[harmonic transition-state theory on RPBE//rev-vdW-DF2] reaction RuO(dmpd)* → Ru(dmpd)* + O* on Ru(10-11), dmpd: 2,4-dimethylpentadienyl: log10 k_fwd (s⁻¹) at 200 °C = 9.5, log10 k_fwd (s⁻¹) at 300 °C = 10.1, log10 k_fwd (s⁻¹) at 400 °C = 10.5, log₁₀(k_−1/s⁻¹), reverse step, per site with θ = 1 for each reacting adsorbate, T = 300 °C = 7.0
[harmonic transition-state theory on optB88-vdW//rev-vdW-DF2] Langmuir–Hinshelwood step Al(CH₃)₃* + MoOCl₃* → Al(CH₃)₃Cl* + MoOCl₂* on Mo(110) (remark: the same calculation in rev-vdW-DF2 missed its lab check on barriers; only an estimate, as no saddle converged): log₁₀(k1/s⁻¹), forward step, per site with θ = 1 for each adsorbed reactant, T = 200 °C = 2.8, log₁₀(k1/s⁻¹), forward step, per site with θ = 1 for each adsorbed reactant, T = 300 °C = 4.7, log₁₀(k1/s⁻¹), forward step, per site with θ = 1 for each adsorbed reactant, T = 400 °C = 6.1